Simulation summary

1. LaSi16Sr7 in Cmmm, #65: r2SCAN+rVV10 ρ 3.69 g/cc, energy relative to the most stable decomposition products 59 meV atom⁻¹, cohesive energy (E_coh) 4.38 eV atom⁻¹, DOS(E_F) 0.43 per eV per atom